Crystal & Space group & Functional & Reflectivity at 450 nm [%] & Reflectivity at 550 nm [%] & Reflectivity at 633 nm [%] & Reflectivity at 650 nm [%] \\
\hline
SrMg2ZnIn & I4mm & DFT-r2SCAN & 50 & 66 & 69 & 69 \\
Ni4ZnB & Immm & DFT-r2SCAN & 50 & 61 & 65 & 66 \\
Ta6NbW2 & C2/m & DFT-r2SCAN & 49 & 49 & 51 & 51 \\
Au3Zn2Ga2 & C2/m & DFT-r2SCAN & 68 & 70 & 73 & 73 \\